Simulation summary

formula & system & method & remark & result \\
\hline
Bi_Pb at the 90° head-to-tail (101) DW in tetragonal PbTiO3 & charge +1, defect at (0, 0, 0) of the non-polar parent's cell, one defect per 89 Å² of wall & r2SCAN on r2SCAN+rVV10 geometries & not checked against measurements; the periodic cell distorts the wall's potential step; uncorrected for its images' field, which can attract the wall & binding energy between defect and domain wall, E_b > 0 for attraction 0.077 eV; absolute difference in defect energy between the two domains 0.001 eV \\
asymmetric 45.0° grain boundary (4 -4 1)/(-1 -14 10) (Σ99) in fcc Cu & - & LAK + Landauer transport & the same calculation in r2SCAN missed its lab check; a form of nearly equal energy has another resistance & resistance–area product (RA) 0.215 fΩ m²; mean probability of electron backscattering at the interface 20.0 %; G/A (Landauer) 0.9290 ×10¹⁵ S/m² \\